Computed values

| formula | system | method | remark | change in enthalpy on reaction, ΔH, at 298 K [eV] |
|---|---|---|---|---|
| reaction Ta(N(CH3)2)5(g) + 3/2 [AlCl3]2(g) + 2 H2(g) → Al3Ta(s) + 5 CH3NCH2(g) + 9 HCl(g) | - | ωB97M-V with measured sublimation enthalpies and rev-vdW-DF2's formation energy of the solid | this method missed its lab check | 16.33 |
| the reaction Mo((CH3)3CN)2(N(CH3)2)2(g) + 2 SiH3CH3(g) → MoSi2(s) + 2 CH3C(CH2)CH3(g) + 2 CH3NCH2(g) + 2 HCN(g) + 7 H2(g) | - | ωB97M-V with measured sublimation enthalpies and rev-vdW-DF2's formation energy of the solid | this method missed its lab check | 4.02 |
| reaction Ni(tmeda)Cl2(g) + 5/2 SiH4(g) → NiSi2(s) + tmeda(g) + 1/2 SiCl4(g) + 5 H2(g) | tmeda: tetramethylethylenediamine | ωB97M-V with measured sublimation enthalpies and rev-vdW-DF2's formation energy of the solid | this method missed its lab check | -1.80 |
| reaction 3 Rh(acac)3(g) + 2 Si2H6(g) → Rh3Si4(s) + 9 CH3CCH(g) + 9 CH2CO(g) + 3/2 H2(g) + 9 H2O(g) | acac: acetylacetonate | ωB97M-V with measured sublimation enthalpies and rev-vdW-DF2's formation energy of the solid | this method missed its lab check | 17.41 |
| reaction MoCp(CO)2(NO)(g) + 2 HCHO(g) → Mo(s) + CO2(g) + 2 C2H2(g) + HCN(g) + 3 CO(g) + 2 H2(g) | - | ωB97M-V with measured sublimation enthalpies | this method missed its lab check | 2.65 |
| the reaction Ir(EtCp)(cod)(g) + 9/4 CH3OH(g) → Ir(s) + 15/2 C2H4(g) + 9/4 CO(g) | cod: 1,5-cyclooctadiene | ωB97M(2) with measured sublimation enthalpies | the same calculation in ωB97M-V missed its lab check | 5.64 |
| reaction 7 AlH3(N(CH3)3)(g) + TiI4(g) → Al3Ti(s) + 4 AlH2I(g) + 7 N(CH3)3(g) + 13/2 H2(g) | - | CCSD(T) with measured sublimation enthalpies and rev-vdW-DF2's formation energy of the solid | - | 2.72 |
| the reaction RhH(CO)4(g) + 9/4 O2(g) → Rh(s) + 4 CO2(g) + 1/2 H2O(g) | - | ωB97M-V with measured sublimation enthalpies | this method missed its lab check | -12.17 |
| reaction Ni(iPr-dad)2(g) + SiHCl3(g) + H2(g) → NiSi(s) + 2 CH3C(CH2)NH2(g) + 2 CH2CNH(g) + 3 C2H4(g) + 3 HCl(g) | iPr-dad: 1,4-diisopropyl-1,4-diazabutadiene | ωB97M-V with measured sublimation enthalpies and rev-vdW-DF2's formation energy of the solid | this method missed its lab check | 6.51 |
| reaction 3 Mo(CO)6(g) + SiH3CH3(g) → Mo3Si(s) + 18 CO(g) + H2(g) + CH4(g) | - | CCSD(T) with measured sublimation enthalpies and rev-vdW-DF2's formation energy of the solid | - | 6.00 |
| the reaction 2 Ni(EtCp)2(g) + SiCl4(g) + 4 H2(g) → Ni2Si(s) + 4 EtCpH(g) + 4 HCl(g) | EtCpH: 1-ethylcyclopentadiene | ωB97M-V with measured sublimation enthalpies and rev-vdW-DF2's formation energy of the solid | this method missed its lab check | -0.15 |
| the reaction Ru(acac)2(CO)2(g) + 6 Zn(C2H5)2(g) → Ru(s) + 6 Zn(g) + 15 C2H4(g) + 6 CO(g) + 7 H2(g) | acac: acetylacetonate | ωB97M(2) with measured sublimation enthalpies | the same calculation in ωB97M-V missed its lab check | 19.34 |
| reaction Ni(EtCp)2(g) + Al(C2H5)3(g) → NiAl(s) + 2 cyclo[C(CHCH3)CHCHCHCH](g) + 3 C2H4(g) + 5/2 H2(g) | - | ωB97M-V with measured sublimation enthalpies and rev-vdW-DF2's formation energy of the solid | this method missed its lab check | 2.79 |
| reaction WO2Cl2(g) + 5/2 Si2H6(g) → WSi2(s) + SiCl2(g) + 2 SiO(g) + 15/2 H2(g) | - | ωB97M-V with measured sublimation enthalpies and rev-vdW-DF2's formation energy of the solid | this method missed its lab check | 0.43 |
| reaction Ti(N(CH3)2)2Cl2(g) + 3 SiH2Cl2(g) → TiSi2(s) + 2 CH3NCH2(g) + SiCl2(g) + H2(g) + 6 HCl(g) | - | ωB97M(2) with measured sublimation enthalpies and rev-vdW-DF2's formation energy of the solid | the same calculation in ωB97M-V missed its lab check | 8.08 |
| the reaction RhCl(CO)2(g) + 4/3 Al(CH3)3(g) → RhAl(s) + 1/3 AlCl3(g) + 2 CO(g) + 4 CH3(g) | - | CCSD(T) with measured sublimation enthalpies and rev-vdW-DF2's formation energy of the solid | - | 3.14 |
| reaction 2 RuCp2(g) + 3 SiH4(g) → Ru2Si3(s) + 10 C2H2(g) + 6 H2(g) | - | ωB97M(2) with measured sublimation enthalpies and rev-vdW-DF2's formation energy of the solid | the same calculation in ωB97M-V missed its lab check | 16.85 |
| reaction Co(CO)4(g) + 2 SiH4(g) → CoSi2(s) + 4 CO(g) + 4 H2(g), per Co(CO)4 consumed | - | ωB97M-V with measured sublimation enthalpies and rev-vdW-DF2's formation energy of the solid | this method missed its lab check | -1.69 |
| reaction 3 IrCp(CO)2(g) + 5 SiH3CH3(g) → Ir3Si5(s) + 3 CpH(g) + 5/2 C2H4(g) + 6 CO(g) + 17/2 H2(g) | - | ωB97M(2) with measured sublimation enthalpies and rev-vdW-DF2's formation energy of the solid | the same calculation in ωB97M-V missed its lab check | 3.47 |
| reaction Ru(dmbd)(CO)3(g) + 6 Al(CH3)3(g) → RuAl6(s) + dmbd(g) + 3 CO(g) + 18 CH3(g) | dmbd: 2,3-dimethylbutadiene | CCSD(T) with measured sublimation enthalpies and rev-vdW-DF2's formation energy of the solid | - | 30.07 |
| deposition of W(s) from WF6(g) and 3/2 SiH2I2(g), releasing 3/2 SiF4(g) and 3 HI(g) | - | ωB97M-V with measured sublimation enthalpies | this method missed its lab check | -4.38 |
| the reaction NiCp(NO)(g) + 4 Al(CH3)3(g) → NiAl3(s) + AlCp(g) + HCN(g) + CO(g) + 5/2 H2(g) + 10 CH3(g) | - | ωB97M-V with measured sublimation enthalpies and rev-vdW-DF2's formation energy of the solid | this method missed its lab check | 15.94 |
| reaction Ir(C2H4)2Cp(g) + Al(CH3)3(g) → IrAl(s) + CpH(g) + 2 C2H4(g) + 2/3 C2H2(g) + 5/3 CH4(g) | - | ωB97M-V with measured sublimation enthalpies and rev-vdW-DF2's formation energy of the solid | this method missed its lab check | -0.70 |
| the reaction Ni(Me-amd)2(g) + 2 AlH(CH3)2(g) → Ni(s) + 2 Al(Me-amd)(CH3)2(g) + H2(g) | Me-amd: N,N'-dimethylacetamidinate | ωB97M(2) with measured sublimation enthalpies | the same calculation in ωB97M-V missed its lab check | -4.23 |
| the reaction Ru(EtCp)2(g) + 1/3 Si3H8(g) → RuSi(s) + 2 cyclo[C(CHCH3)CHCHCHCH](g) + 7/3 H2(g) | - | ωB97M-V with measured sublimation enthalpies and rev-vdW-DF2's formation energy of the solid | this method missed its lab check | 1.08 |
| reaction ScCp2Cl(g) + 4 AlH3(N(CH3)3)(g) → Al3Sc(s) + AlCl(g) + 2 CpH(g) + 4 N(CH3)3(g) + 5 H2(g) | - | ωB97M-V with measured sublimation enthalpies and rev-vdW-DF2's formation energy of the solid | this method missed its lab check | 3.46 |